Simulation summary

PBE predicts that a neutral C vacancy (next to 6 Ta) in HfTa4C5 (C2/m) (30-atom cell) has a DOS within ~0.4 eV of E_F of 0.292 states/eV per atom. r2SCAN gives orthorhombic ordered Hf₁.₅Zr₀.₅Ga (Fmm2) a ΔH_f of -0.48 eV atom⁻¹. PBEsol predicts that a neutral B-on-P antisite (site 1 of 2) in AlB2As2P (P3m1) (48-atom cell) has a DOS within ~0.4 eV of E_F of 0.090 states/eV per atom. MACE-MPA-0 (machine-learned potential) gives hexagonal VWN₂ (P6̄m2) an elastic stiffness constant C44 of 111.7 GPa and a Poisson's ratio (Voigt–Reuss–Hill average) of 0.313. PBE+D3(BJ) predicts that trigonal TiSnS₂Te₂ (P3m1) has a DOS within ~0.4 eV of E_F of 0.531 states/eV per atom. PET-OMAD-S (machine-learned potential) gives monoclinic ordered Al₀.₈₇₅In₀.₁₂₅P₀.₃₇₅As₀.₂₅Sb₀.₃₇₅ (Pm) a Voigt–Reuss–Hill shear modulus of 31.55 GPa, a modulus of elasticity (Hill average) of 81.02 GPa, a highest Γ-point phonon frequency of the simulation cell of 415.6 1/cm, a mixing enthalpy with respect to Pm In₈P₃As₂Sb₃ and Pm Al₈P₃As₂Sb₃ of 10.49 meV per atom, a Poisson's ratio (Voigt–Reuss–Hill average) of 0.284 and a calculated Vickers hardness (empirical relation) of 4.765 GPa. PBE+D3(BJ) predicts that a two-dimensional (2D) nanosheet of 1T-TaS₂ (P3̄m1) (1 layer thick) has a ΔH_f of -1.03 eV atom⁻¹. PET-OMat-S+D3(BJ) (machine-learned potential) predicts that monoclinic InScAlN₃ (Cm) has a Debye temperature (elastic) of 513.0 K. HSE06+D3(BJ) gives a (100) film of Ga2O3 (about 12 Å thick) a CBM depth below vacuum of 4.22 eV. PBEsol predicts that monoclinic Ge₂Si (C2/m) has a computed minimum direct band gap of 0.984 eV. BLYP gives a neutral tantalum vacancy (VTa) (next to 4 Ge, 2 Si and 6 Ta) in orthorhombic ordered TaSi₀.₅Ge₀.₅ (Pmm2) (32-atom supercell, elemental reference states) (remark: doubtful: it includes the strain energy of another functional's geometry) a defect formation energy of 0.90 eV. PBEsol gives the (001) surface of TaNb4N5 (I4/m) (6.5 Å film) a surface energy γ of 1.71 J m⁻². PBE+D3(BJ) gives Br substituting for Se (site 2 of 4) in W3MoSe8 (Pmm2) (1 in 16) an a of 3.270 Å, a unit-cell edge length b of 12.77 Å, a unit-cell parameter c of 5.664 Å, an average distance from the dopant site to its 3 nearest neighbors of 2.622 Å and a relative change in mean atomic volume of -0.329 %. PBEsol predicts that the (111) surface of L12 AuCu3 (Pm-3m) (6.4 Å film) has a work function of 5.09 eV. PBEsol predicts that Ga substituting for Zn in MgCdZnO3 (P3m1) (1 in 4) has an a of 3.096 Å, a unit-cell parameter c of 7.796 Å, an average distance from the dopant site to its 6 nearest neighbors of 2.059 Å and a relative change in mean atomic volume of 0.989 %. PBE+D3(BJ) gives arsenic at the selenium position (AsSe) (site 1 of 2) in hexagonal MoSSe (P6̄m2) (1 out of 12) (remark: doubtful) a net spin magnetic moment per cell of 0.295 μ_B and a largest atomic spin magnetic moment of 0.049 μ_B.